Calculated properties

According to rev-vdW-DF2, a nanosheet of SnSSe in P6_3mc, no. 186 (N = 3 layers) (remark: doubtful) has an electron affinity of 6.17 eV.
At the WC level, a (1 0 0) slab of AgCs3F4 in Immm, no. 71 (8.1 Å thin film) shows an electron affinity of 0.72 eV.
At the PBEsol level, the (100) surface of RbLiSe in P4/nmm (6.8 Å film) shows an electron affinity of 2.17 eV.
According to r2SCAN+D3(BJ)-ATM, a (1 0 0) slab of ordered BaSe0.8Te0.2 in Immm, no. 71 (7.0 Å thin film) has an electron affinity of 2.31 eV.
According to N12-SX, a (1 0 0) slab of Al2In3PAs4 in Imm2, no. 44 (6.2 Å thin film) has an electron affinity of 4.53 eV.
At the PBEsol level, a (10-11) film of SrO (about 15 Å thick, with S for the outermost O) shows an electron affinity of 5.25 eV.
At the PBEsol level, a sheet of LaH2Cl shows an electron affinity of 3.90 eV.
According to HSE06, a (0 0 1) slab of EuI2 in P2_1/c, no. 14 (7.7 Å thin film) has an electron affinity of 2.17 eV.